optB88-vdW+SOC predicts that Ce_{V} in L12 VPd3 (1 in 8) has a DOS near EF (about ±0.4 eV) of 1.143 states/eV per atom, a total spin moment per cell of 9.014 μB, a max. atomic spin moment ms of 1.467 μB and a maximum absolute local orbital moment of 0.095 μB.
HSE06@PBE predicts that a (0 1 0) slab of ordered CdS0.6Se0.4 (Cm, No. 8) (4.2 Å film) has a computed bandgap energy of 2.88 eV.
DFT-PBEsol predicts that a (0001) slab of CsMo3S3 (P6_3/m, No. 176) (6.6 Å film) has a computed bandgap energy of 0.00 eV.
PBEsol+D3(BJ) gives a (11-20) slab of Cd3STe2 (P3m1, No. 156) (11.1 Å film) an ionisation energy of 5.40 eV.
DFT-HSE06 predicts that a (10-11) slab of InCrO3 (R-3, No. 148) (8.6 Å film) has a max. atomic spin moment ms of 2.534 μB.
r²SCAN+D3(BJ)-ATM predicts that La3BiO3 (C2/m) has an E_form of -3.05 eV/atom.
DFT-PBEsol gives Gd_{Hf} in orthorhombic-II HfO2 (25% Gd) a cell parameter a of 5.689 Å, a lattice constant b of 3.370 Å, a c lattice constant of 6.563 Å, an average distance from the impurity site to the 9 nearest atoms of 2.390 Å and a volume change per atom of 7.001 %.
DFT-PBEsol predicts that Sr4CdInSnSi (Cm) has a mixing enthalpy with respect to Pmm2 Sr4CdInSi2 and Pmm2 Sr4CdInSn2 of 6.141 meV per atom.
DFT-HSE06 gives a (1 0 0) slab of LaSnO (P4/nmm, No. 129) (4.0 Å film) a computed bandgap energy of 0.00 eV.
MACE-MPA-0 (machine-learned potential) predicts that RbNaCuSb (P2_1/m, No. 11) has an ω_max(Γ) of the simulation cell of 237.4 cm^-1.
DFT-HSE06 gives Zn substituting for Al (next to 4 P) in InAl3P3Sb (R3m) (1 in 12) (remark: doubtful: it includes the strain energy of another functional's geometry) a ΔE_sub of 0.97 eV.
MS-PBEl predicts that TiVB2 (Pm, No. 6) has a DOS near EF (about ±0.4 eV) of 0.431 states/eV per atom.
DFT-r2SCAN gives Zr4Ru3Rh (Amm2, No. 38) a crystal density of 9.025 g/cm3, an average distance from each atom to its closest neighbor of 2.686 Å, a cell parameter a of 4.480 Å, a lattice constant b of 3.257 Å, a c lattice constant of 19.44 Å and an average distance from Rh to its 11 nearest neighbors of 2.945 Å.
DFT-HSE06 gives the (100) surface of SrCaGe (P4/nmm) (22.0 Å film) an ionisation energy of 2.97 eV.
DFT-HSE06 predicts that Nb3Ir5 (Amm2, No. 38) has a computed bandgap energy of 0.00 eV.
r²SCAN+rVV10 predicts that Sb_{S} in Cu2InBS4 (I-4, No. 82) (1 in 20) has a total spin moment per cell of 1 μB and a max. atomic spin moment ms of 0.127 μB.
DFT-HSE06 gives the (001) surface of Ta5Ru6Cu (Immm) (13.1 Å film) a computed bandgap energy of 0.00 eV.
DFT-PBEsol predicts that W4MoSi10 (C2/m) has an average volume per atom of 13.3 Å³/atom.
HSEsol gives a (0 0 1) slab of La2PdAs (Cmcm, No. 63) (4.4 Å film) a computed bandgap energy of 0.00 eV.
r²SCAN+SOC gives AuGa (Pnma) a computed bandgap energy of 0.00 eV. As measured, it has a band gap of 0 eV (B31, a metal, no gap).
DFT-r2SCAN gives PbSnS2 (C2/m, No. 12) an E_form of -0.55 eV/atom.
DFT-PBEsol predicts that Cr3FeCo4 (Fmm2, No. 42) has an average distance from Fe to its 12 nearest neighbors of 2.439 Å.
MS-B86bl predicts that W2MoCrN4 (P-6m2, No. 187) has a computed bandgap energy of 0.00 eV.
TM predicts that a (100) film of Ta2WB2 (about 12 Å thick (on the ordered crystal's own axes), with Mo for the outermost Ta) has a DOS near EF (about ±0.2 eV) of 0.432 states/eV per atom.